{"formula": "silica", "sg": "#92", "case": "α-cristobalite structure, in tension along [001], other stresses relaxed", "xc": "DFT-r2SCAN", "remark": "past the first instability in r2SCAN", "separation of the silicon–oxygen neighbours most extended by the load at 5% applied tensile strain [Å]": 1.613, "separation of the silicon–oxygen neighbours most extended by the load at 7.5% applied tensile strain [Å]": 1.612, "separation of the silicon–oxygen neighbours most extended by the load at 10% applied tensile strain [Å]": 1.612, "separation of the silicon–oxygen neighbours most extended by the load at 12.5% applied tensile strain [Å]": 1.611, "separation of the silicon–oxygen neighbours most extended by the load at 15% applied tensile strain [Å]": 1.613, "separation of the silicon–oxygen neighbours most extended by the load at 15.6% applied tensile strain [Å]": 1.613}